amorphous ternary oxide containing gallium and zinc in a mole ratio of 2 to 1, O atom (bonded to 3 Ga and 1 Zn; to 2 Ga and 2 Zn without the defect; 2.16 Å from the defect) at an O vacancy (charge +2; the missing O was bonded to 2 Ga and 1 Zn; nearest metals Ga at 2.1 Å, Zn at 2.1 Å, Ga at 2.5 Å, Zn at 2.8 Å and Ga at 3.1 Å) by r2SCAN (remark: not checked against measurements; a learned potential made the glass; includes a lasting rearrangement of the glass; without the cell's charged background, about 0.2 eV higher per unit of positive charge; with the core hole its sign may differ) → initial-state O 1s binding energy relative to the average for oxygen in the defect-free film 0.73 eV, initial-state oxygen 1s core-electron binding energy minus that of the same atom without the defect 0.76 eV